## monoclinic Fe3Co2Ni7 in C2
GGA-PBEsol results
density of states within about 0.4 eV of the Fermi level: 0.848 states/eV per atom
spin polarisation near the Fermi level: -47.85 %
largest spin moment on one atom: 2.747 μB

## Au14CuGe in Amm2, neutral Au vacancy (site 4 of 7), 32-atom cell
r2SCAN+D3(BJ) results
density of states within about 0.4 eV of the Fermi level: 0.313 states/eV per atom

## monoclinic La4Cu8As5P in C2
r²SCAN results
remark: doubtful: the cells may differ in a second way, such as a distortion that only some of them made, so their differences needn't come from the stated change
density of states within about 0.4 eV of the Fermi level: 0.415 states/eV per atom
energy of mixing from La2Cu4P3 and La2Cu4As3 in the I-4m2 structure: 1.249 meV/atom

## hexagonal Mg6In2Ga in P-62m
HSE results
remark: doubtful
density of states within about 0.4 eV of the Fermi level: 0.263 states/eV per atom